Simulation summary

Task: estimate the r2SCAN+rVV10 result for tungsten molybdenum oxide (WMoO4) in R3m.
Answer: heat of formation -2.08 eV/atom

Q: What does hybrid DFT (HSE06) give for Pt3Ag in I4/mmm?
A: The computed electronic band gap is 0.00 eV.

Q: What does hybrid DFT (HSE06) give for Sr2Ca4TeSe4S in C2?
A: The computed electronic band gap is 2.81 eV.

Task: estimate the HSE12s+SOC result for intermetallic La3FeBi in R3m.
Answer: computed electronic band gap 0.00 eV